RPBE//r2SCAN+rVV10 predicts that the reaction Al(acac)* + 2 F* → Al vacancy + AlF2(acac)(g) at a top Al atom (originally bonded to 2 O and 2 F) on am-Al2O3 with 7.2 F per nm² of surface (1.11 nm² cell) (remark: not checked against measurements; one patch of a glass that a learned potential made; the surface is metastable, as it has a lower form) has an E_des of the etch product of 0.67 eV.